Calculated properties

ScPt₂Zn₂ [P4/mmm, no. 123] was studied in optPBE-vdW, where its mean atomic volume equals 17.4 Å3/atom.